DFT results

Task: estimate the PBE+D3(BJ) result for GaAuSSe (space group Cm) (under biaxial strain of +1% in the (001) plane).
Answer: volume 21.5 Å3/atom